Simulation summary

| crystal | case | functional | remark | result |
|---|---|---|---|---|
| amorphous SiO2 with 4.1 OH per nm² | tricarbonyl(trimethylenemethane)ruthenium adsorbed on a full inhibitor layer of phenol (bound by phenol + OH* → C6H5O* + H2O; 4.1 per nm²), 1.45 nm² cell, gas at 10 Pa | transition-state theory on HSE06-D3(BJ)//r2SCAN+rVV10 | not checked against measurements; one patch of a glass that a learned potential made; the slab has a lower form; with estimated vibrations | log10 θ_eq of the intact molecule at 250 °C, neglecting reactions -9.2 |
| hexagonal-phase La2O3(0001) hydroxylated to 10.0 OH groups/nm² | reaction O-H* + MoCl5 → O-MoCl4* + HCl at a full inhibitor layer of aniline (bound by aniline + OH* → C6H6N* + H2O; 3.3 per nm²), less one molecule per cell,, in-plane cell area 1.20 nm² | rev-vdW-DF2//r2SCAN+rVV10 | not checked against measurements; from a constrained structure, not a true saddle; the slab has a lower form; the surface has many forms, and lower ones may exist; the true top may be higher | E_TS relative to the separated reactants -1.56 eV; change in transition-state energy on inhibition, inhibited minus uninhibited, most favourable site on each surface 1.73 eV |
| bare molybdenum(110) | reaction MoO2Cl2 → MoO2Cl* + Cl* at a full inhibitor layer of benzenethiol (bound by PhSH → C6H5S* + ½ H2; 2.0 per nm²), less one molecule per cell,, 1.54 nm² surface unit cell, gas-phase pressure of 10 Pa | transition-state theory on optB88-vdW//r2SCAN+rVV10 | not checked against measurements; an upper limit; with estimated vibrations | decadic logarithm of the reaction probability per incident molecule at 400 °C 0.0 |
| bare ruthenium(0001) | reaction AlEt3 → AlEt2* + Et* (AlEt3 = triethylaluminium) at a full inhibitor layer of butanethiol (bound by BuSH → C4H9S* + ½ H2; 5.7 per nm²), in-plane cell area 1.57 nm² | rev-vdW-DF2//r2SCAN+rVV10 | not checked against measurements; from a constrained structure, not a true saddle; the inhibitors move aside, over an unknown barrier | E_TS relative to the separated reactants 3.38 eV; E_TS − E_IS, with the adsorbed state as initial state (IS) 3.86 eV |
| hydroxylated (0001) surface of wurtzite ZnO with 5.6 bridging OH groups per nm² | reaction Ru(EtCp)2 → Ru(EtCp)* + EtCp* (Ru(EtCp)2 = bis(ethylcyclopentadienyl)ruthenium) at a full inhibitor layer of butanethiol (bound by BuSH + OH* → C4H9S* + H2O; 5.5 per nm²), 1.44 nm² surface unit cell, gas-phase pressure of 10 Pa | transition-state theory on HSE06-D3(BJ)//r2SCAN+rVV10 | not checked against measurements; from a constrained structure, not a true saddle; the final products' energy is unknown; the polar slab has an unscreened field; with estimated vibrations | log10(r_net / s⁻¹) per site at 150 °C, competing reactions neglected -116.9; log10(r_net / s⁻¹) per site at 250 °C, competing reactions neglected -94.8; log10(r_net / s⁻¹) per site at 350 °C, competing reactions neglected -79.7 |
| bare tungsten(110) | reaction [C6H5N]H* + Mo(NMe2)4 → [C6H5N]Mo(NMe2)3* + HNMe2 (Mo(NMe2)4 = tetrakis(dimethylamido)molybdenum) at a full inhibitor layer of aniline (bound by aniline → C6H6N* + ½ H2; 2.7 per nm²), 1.48 nm² surface unit cell, gas-phase pressure of 10 Pa | transition-state theory on rev-vdW-DF2//r2SCAN+rVV10 | not checked against measurements; with estimated vibrations | log10(r_net / s⁻¹) per site at 150 °C, competing reactions neglected -14.8; log10(r_net / s⁻¹) per site at 250 °C, competing reactions neglected -13.1; log10(r_net / s⁻¹) per site at 350 °C, competing reactions neglected -12.0 |
| amorphous TiO2 at 4.1 OH per nm² with surface O-MoO2Br* formed via O-H* + MoO2Br2 → O-MoO2Br* + HBr | reaction MoO2Br* + H2 → MoHO2* + HBr, 1.46 nm² surface unit cell, gas-phase pressure of 10 Pa | transition-state theory on rev-vdW-DF2//r2SCAN+rVV10 | not checked against measurements; one patch of a glass that a learned potential made; the precursor's own reaction is doubtful | Arrhenius parameter E_a for the rate constant from the adsorbed state at 250 °C 1.18 eV; log10(k/s⁻¹) from the adsorbed state at 250 °C -1.7; decadic logarithm of the reverse reaction rate constant, k in s⁻¹, at 250 °C 9.0; activation energy from the local Arrhenius slope for gaseous product desorption at 250 °C 0.30 eV; base-10 logarithm of the product desorption rate constant in s⁻¹ at 250 °C 12.1; decadic logarithm of the reaction probability per incident molecule at 250 °C -14.3 |
| bare Co(0001) | reaction Ru(tmm)(CO)3 → C7H5O3Ru* + H* (by C-H scission; Ru(tmm)(CO)3 = tricarbonyl(trimethylenemethane)ruthenium) at a full inhibitor layer of trimethoxy(propyl)silane (bound by Si(nPr)(OMe)3 → SiC6H15O3* + ½ H2; 1.4 per nm²), 1.47 nm² cell | r2SCAN+rVV10 | the inhibitors move aside, over an unknown barrier | C–H distance between the reacting atoms in the transition state 1.69 Å; H–Co distance between the reacting atoms in the transition state 1.52 Å; C–Co distance between the reacting atoms in the transition state 1.92 Å |
| bare iridium(111) | reaction RuCp2 → Ru(C5H5)* + C5H5* (RuCp2 = bis(cyclopentadienyl)ruthenium), 1.02 nm² surface unit cell, gas-phase pressure of 10 Pa | transition-state theory on rev-vdW-DF2//r2SCAN+rVV10 | this method missed its lab check on sticking probabilities; crowded by its periodic images; from a constrained structure, not a true saddle; the adsorbed molecule has a nearly broken bond; with estimated vibrations | log10(k/s⁻¹) from the adsorbed state at 250 °C -1.4 |
| bare NiAl(110) | MoO2Cl2 adsorbed on a full inhibitor layer of aniline (bound by aniline → C6H6N* + ½ H2; 4.3 per nm²), less one molecule per cell,, 0.92 nm² cell, gas at 10 Pa | transition-state theory on rev-vdW-DF2//r2SCAN+rVV10 | not checked against measurements; with estimated vibrations | log10 θ_eq of the intact molecule at 400 °C, neglecting reactions -0.5 |
| Ge(100)-(2×1) with two H per dimer, one on each dimer atom | reaction PH2(tBu) → PH(tBu)* + H* (PH2(tBu) = (tert-butyl)phosphine), 1.28 nm² surface unit cell, gas-phase pressure of 10 Pa | transition-state theory on rev-vdW-DF2//r2SCAN+rVV10 | this method missed its lab check on sticking probabilities | Arrhenius parameter E_a for the rate constant from the adsorbed state at 250 °C 0.92 eV; log10(k/s⁻¹) from the adsorbed state at 250 °C 3.0; decadic logarithm of the reverse reaction rate constant, k in s⁻¹, at 250 °C 4.1; log10 of the one-way (forward) rate per site in s⁻¹ at 250 °C, with no reverse reaction -6.8 |
| clean (100) surface of TiN | reaction C2H5* → C2H4 + H* at a full inhibitor layer of iodoethane (bound by EtI → C2H5* + I*; 1.7 per nm²), in-plane cell area 1.78 nm² | transition-state theory on r2SCAN+rVV10 | this method missed its lab check on layers' densities and losses | Arrhenius activation energy E_a,f of the forward step, T = 250 °C 1.24 eV; log10(A/s⁻¹) for the forward reaction at 250 °C 13.2; log10 of the forward rate constant in s⁻¹ at 250 °C 1.2; decadic logarithm of the reverse reaction rate constant, k in s⁻¹, at 250 °C 8.9; activation energy from the local Arrhenius slope for gaseous product desorption at 250 °C 0.70 eV; log₁₀ of the Arrhenius prefactor for desorption of the gaseous reaction product, in s⁻¹, at 250 °C 15.7 |